When TiCl4 adsorbed on bare Ru(0001) slab (1.01 nm² supercell) is calculated with r2SCAN+rVV10, the shortest Ti–Ru distance between the molecule and the surface (Ti in the molecule, Ru in the surface) is 2.19 Å, the shortest Cl–Ru distance between the molecule and the surface (Cl in the molecule, Ru in the surface) is 2.50 Å, the max. Δd/d0 of the molecule's Ti-Cl bonds on adsorption is 14 % and the adsorbate net charge from Bader analysis is -0.73 e.